## tetragonal Th5CdAs4 (space group I4/m, tetragonal)
r²SCAN+rVV10 results
net magnetic moment μ: 0.00 μB/atom

## BaSrYBiO6 (space group P42/n)
DFT-r2SCAN results
net magnetic moment μ: 0.00 μB/atom